First-principles data

Formula & Case & Method & Remark & Interaction energy (0.2 Å apart) [eV] & Interaction energy (0.25 Å apart) [eV] & Interaction energy (0.3 Å apart) [eV] & Interaction energy (0.35 Å apart) [eV] & Interaction energy (0.4 Å apart) [eV] & Interaction energy (0.45 Å apart) [eV] \\
\hline
free pair of neutral argon and nickel atoms & lowest-lying state found, measured from the free-atom dissociation limit & scalar-relativistic Hartree-Fock & not checked against measurements & 9523.6 & 5934.9 & 3836.6 & 2568.3 & 1791.2 & 1299.6 \\